Computed values

1. monoclinic Y₅Fe₂ (C2/c), (001) surface plane, 10.3 Å film: PBEsol surface formation energy 1.36 J/m^2
2. Ca2Pt7GaP3 (I-4m2): r²SCAN+D3(BJ)-ATM electronic density of states near the Fermi level (within about 0.4 eV) 0.318 states/eV per atom
3. In2TeSe (R-3m), neutral Se-on-In antisite, 28-atom cell: r²SCAN electronic density of states near the Fermi level (within about 0.4 eV) 0.398 states/eV per atom
4. CrPd9Ag2 (P4/mmm), Cd substituting for Pd (site 1 of 4), 1 in 18: GAM (remark: not the ground state; doubtful) cell spin magnetic moment 6.96 Bohr magnetons
5. NbPt (P4/mmm), Mn substituting for Nb, 1 in 16: r²SCAN substitution energy E_sub 0.59 eV
6. HfTi3Zn4 (P4/mmm), neutral Hf vacancy, 32-atom cell, from the pure elements: TPSS (remark: doubtful: it includes the strain energy of another functional's geometry) ΔEf 2.26 eV
7. LaAuO3 (P21/m), (100) surface, 3.8 Å film: SevenNet-l3i5 (machine-learned potential) surface formation energy 0.43 J/m^2
8. triclinic HgZn₅S₄Se₂ (P1), substitutional Mg impurity at the Zn site (site 1 of 5), 1 in 10: r²SCAN (remark: doubtful: it includes the strain energy of another functional's geometry) substitution energy E_sub -1.26 eV
9. hexagonal Pt₂Zn₃Sn₂ (P6₃/mmc), substitutional In impurity at the Zn site (9-fold site), 1 in 18: PET-OMat-S (machine-learned potential) substitution energy E_sub 0.50 eV
10. tetragonal LaCo₄B₄ (P4₂/n), (001) surface plane, 7.5 Å film: PBEsol electronic density of states near the Fermi level (within about 0.2 eV) 0.637 states/eV per atom
11. trigonal Cr₄VTe₈ (P-3m1): r²SCAN electronic density of states near the Fermi level (within about 0.4 eV) 0.412 states/eV per atom, spin polarization near the Fermi level 63.91 %, largest single-site spin moment (m_max) 3.209 Bohr magnetons
12. Ta4V2Si5 (C2/c), Ge substituting for Si (next to 3 Si, 5 Ta and 2 V), 1 in 20: LDA (remark: doubtful: it includes the strain energy of another functional's geometry) substitution energy E_sub 0.62 eV
13. hexagonal Co₂AgAl (P-6m2), (11-20) surface plane, 4.0 Å film: HSE06 (remark: doubtful: the run may have ended in a false, metastable or unconverged electronic or spin state) net spin moment 1.00 μ_B/atom
14. rhombohedral Y₈GaSb₃Te₄ (R-3m), substitutional Pb impurity at the Sb site, 1 in 6: PBEsol electronic density of states near the Fermi level (within about 0.4 eV) 0.319 states/eV per atom
15. rhombohedral LaFAt₂ (R3m), substitutional Te impurity at the At site (site 1 of 2), 1 in 14: HSE06+D3(BJ) calculated largest eigenvalue gap in the neighborhood of the Fermi level 2.403 eV, calculated E_gap (HOMO-LUMO) 0.000 eV, cell spin magnetic moment 1 Bohr magnetons, largest single-site spin moment (m_max) 0.557 Bohr magnetons
16. orthorhombic InGaPAs (P222₁), substitutional Sb impurity at the As site, 1 in 8: r²SCAN+rVV10 substitution energy E_sub 0.67 eV